- Ru (0001), bare, reaction [C2H3O2]* + Ru(PhEt)(Et-chd) → [C2H3O2]Ru(PhEt)* + Et-chd (Ru(PhEt)(Et-chd) = (1-ethyl-1,4-cyclohexadiene)(ethylbenzene)ruthenium) at a full inhibitor layer of acetic acid (bound by AcOH → C2H3O2* + ½ H2; 7.6 per nm²), less one molecule per cell,, in-plane cell area 1.57 nm², pressure of the gas 10 Pa: transition-state theory on rev-vdW-DF2//r2SCAN+rVV10 (remark: not checked against measurements; from a constrained structure, not a true saddle; with estimated vibrations) log10 of the reactive uptake coefficient at 250 °C -25.3
- Cu (111), bare, reaction [C6H6N]* + Ru(EtCp)(NC4H4) → EtCp* + [C6H6N]Ru(NC4H4) (Ru(EtCp)(NC4H4) = (ethylcyclopentadienyl)(pyrrolyl)ruthenium) at a full inhibitor layer of aniline (bound by aniline → C6H6N* + ½ H2; 5.4 per nm²), in-plane cell area 1.48 nm², pressure of the gas 10 Pa: transition-state theory on r2SCAN+rVV10 (remark: not checked against measurements; a higher saddle may lie on the way; a surface atom is drawn up, over an unknown barrier; no saddle was found; the products lie above the transition state; with estimated vibrations) log10 of the reactive uptake coefficient at 250 °C -46.8
- amorphous Al2O3 with 7.2 OH per nm², reaction O-H* + SiH2Cl2 → O-SiH2Cl* + HCl, 1.11 nm² cell, gas at 10 Pa: transition-state theory on r2SCAN+rVV10 (remark: this method missed its lab check on sticking probabilities; a lower path may exist; an adduct forms first, over the path's highest saddle; one patch of a glass that a learned potential made; other bonds change too; the saddle covers only part of the step; the slab has a lower form) log10 of the reactive uptake coefficient at 250 °C -1.6
- bare TiN(100), reaction [C5H9O2]* + Mo(CO)6 → [C5H9O2]Mo(CO)5* + CO at a full inhibitor layer of pivalic acid (bound by tBuCOOH → C5H9O2* + ½ H2; 3.9 per nm²), 1.78 nm² cell, gas at 10 Pa: transition-state theory on optB88-vdW//r2SCAN+rVV10 (remark: not checked against measurements; from a constrained structure, not a true saddle; the reference layer relaxed to a lower form; with estimated vibrations) log10 of the reactive uptake coefficient at 250 °C -55.9
- Mo (110), bare, reaction MoO2Cl2 → MoO2Cl* + Cl* at a full inhibitor layer of iodoethane (bound by EtI → C2H5* + I*; 2.6 per nm²), less one molecule per cell,, in-plane cell area 1.54 nm², pressure of the gas 10 Pa: transition-state theory on optB88-vdW//r2SCAN+rVV10 (remark: not checked against measurements; an upper limit; the inhibitors move aside, over an unknown barrier; with estimated vibrations) log10 of the reactive uptake coefficient at 400 °C 0.0
- clean amorphous HfO2, reaction [C6H5N]H* + MoO2Cl2 → [C6H5N]MoO2Cl* + HCl at a full inhibitor layer of aniline (bound by aniline → C6H6N* + H*; 1.7 per nm²), less one molecule per cell,, in-plane cell area 1.19 nm², pressure of the gas 10 Pa: transition-state theory on optB88-vdW//r2SCAN+rVV10 (remark: not checked against measurements; one patch of a glass that a learned potential made; the reference layer relaxed to a lower form; with estimated vibrations) log10 of the reactive uptake coefficient at 400 °C 0.0
- Cu2O(100) with bridging OH at an areal density of 5.6/nm², standing in for copper's native oxide, reaction O-H* + MoO2(acac)2 → O-MoO2(acac)* + Hacac (MoO2(acac)2 = bis(acetylacetonato)dioxomolybdenum), in-plane cell area 1.43 nm², pressure of the gas 10 Pa: transition-state theory on HSE06-D3(BJ)//r2SCAN+rVV10 (remark: r2SCAN+rVV10 missed its lab check on sticking probabilities; a lower path may exist; crowded by its periodic images; the saddle covers only part of the step) log10 of the reactive uptake coefficient at 250 °C 0.0
- distorted bare cubic TaN(100) surface, reaction Hf(NO3)4 → HfN2O7* + NO2* + NO3* (in which further bonds part too), in-plane cell area 1.54 nm², pressure of the gas 10 Pa: transition-state theory on rev-vdW-DF2//r2SCAN+rVV10 (remark: this method missed its lab check on sticking probabilities; a lower, reacted state exists; a structure isn't fully relaxed; an upper limit; its electronic state is in doubt; no saddle was found; the ideal slab's distortion is peculiar to this cell) log10 of the reactive uptake coefficient at 250 °C 0.0
- bare (100) face of TiC, reaction [C4H9S]* + Ru(EtCp)2 → EtCp* + [C4H9S]Ru(EtCp) (Ru(EtCp)2 = bis(ethylcyclopentadienyl)ruthenium) at a full inhibitor layer of butanethiol (bound by BuSH → C4H9S* + H*; 2.5 per nm²), less one molecule per cell,, in-plane cell area 1.21 nm², pressure of the gas 10 Pa: transition-state theory on r2SCAN+rVV10 (remark: not checked against measurements; no saddle was found; the products lie above the transition state; with estimated vibrations) log10 of the reactive uptake coefficient at 250 °C -20.6
- W (110), bare, reaction Mo(PhEt)2 → C16H19Mo* + H* (by C-H scission; Mo(PhEt)2 = bis(ethylbenzene)molybdenum) at a full inhibitor layer of aniline (bound by aniline → C6H6N* + ½ H2; 2.7 per nm²), less one molecule per cell,, in-plane cell area 1.48 nm², pressure of the gas 10 Pa: transition-state theory on r2SCAN+rVV10 (remark: not checked against measurements; a structure isn't fully relaxed; with estimated vibrations) log10 of the reactive uptake coefficient at 250 °C 0.0
- NH2/NH-terminated amorphous Si3N4 (4.3 NH2/nm², 4.3 NH/nm²), reaction [C5H7O2]* + Ru(cymene)(chd) → [C5H7O2]Ru(cymene)* + chd (Ru(cymene)(chd) = (1,3-cyclohexadiene)(p-cymene)ruthenium) at a full inhibitor layer of acetylacetone (enol) (bound by Hacac + NH2* → C5H7O2* + NH3; 3.4 per nm²), in-plane cell area 1.16 nm², pressure of the gas 10 Pa: transition-state theory on r2SCAN+rVV10 (remark: not checked against measurements; its edge-sharing tetrahedra may be unusually reactive; no saddle was found; one patch of a glass that a learned potential made; the products lie above the transition state; the slab has a lower form; with estimated vibrations) log10 of the reactive uptake coefficient at 250 °C -23.1
- methylated amorphous SiO2 (a model of SiOCH), with 2.8 Si-CH3 and 1.4 OH per nm², reaction O-H* + Mn(iPr-amd)2 → O-Mn(iPr-amd)* + HiPr-amd (Mn(iPr-amd)2 = bis(N,N'-diisopropylacetamidinato)manganese), 1.45 nm² cell, gas at 10 Pa: transition-state theory on rev-vdW-DF2//r2SCAN+rVV10 (remark: this method missed its lab check on sticking probabilities; an upper limit; no saddle was found; one patch of a glass that a learned potential made; the slab may have a lower form) log10 of the reactive uptake coefficient at 250 °C 0.0
- wurtzite CoO(0001) with 5.7 bridging OH per nm² (a model of cobalt's native oxide), reaction [C4H9O3P]H* + Hf(NMe2)4 → [C4H9O3P]Hf(NMe2)3* + HNMe2 (Hf(NMe2)4 = tetrakis(dimethylamido)hafnium) at a full inhibitor layer of butylphosphonic acid (bound by BuPO3H2 → PC4H10O3* + H*; 2.8 per nm²), 1.40 nm² cell, gas at 10 Pa: transition-state theory on HSE06-D3(BJ)//r2SCAN+rVV10 (remark: not checked against measurements; an upper limit; with estimated vibrations) log10 of the reactive uptake coefficient at 250 °C 0.0
- Si(100)-(2×1), with one OH and one H on each dimer, and every OH on the same side of the row, reaction O-H* + Hf(NEtMe)4 → O-Hf(NEtMe)3* + HNEtMe (Hf(NEtMe)4 = tetrakis(ethylmethylamido)hafnium), 1.18 nm² cell, gas at 10 Pa: transition-state theory on r2SCAN+rVV10 (remark: this method missed its lab check on sticking probabilities; an upper limit; no saddle was found) log10 of the reactive uptake coefficient at 250 °C 0.0
- disordered RuO2 layer on Ru(0001), with 3.8 OH per nm² (a model of ruthenium's native oxide), reaction Ru(tmm)(CO)3 → Ru(tmm)(CO)2* + CO (Ru(tmm)(CO)3 = tricarbonyl(trimethylenemethane)ruthenium) at a full inhibitor layer of pyridine (bound by pyridine → pyridine*; 1.9 per nm²), less one molecule per cell,, in-plane cell area 1.57 nm², pressure of the gas 10 Pa: transition-state theory on optB88-vdW//r2SCAN+rVV10 (remark: not checked against measurements; from a constrained structure, not a true saddle; its electronic state is in doubt; one patch of a glass that a learned potential made; the products lie above the transition state; with estimated vibrations) log10 of the reactive uptake coefficient at 250 °C -4.8
- Rh (111), bare, reaction MoO2Cl2 → MoO2Cl* + Cl* at a full inhibitor layer of (dimethylamino)trimethylsilane (bound by SiMe3(NMe2) → SiC5H14N* + ½ H2; 2.0 per nm²), less one molecule per cell,, in-plane cell area 0.99 nm², pressure of the gas 10 Pa: transition-state theory on rev-vdW-DF2//r2SCAN+rVV10 (remark: not checked against measurements; an upper limit; its electronic state is in doubt; r2SCAN+rVV10's magnetism here may be an artefact; with estimated vibrations) log10 of the reactive uptake coefficient at 400 °C 0.0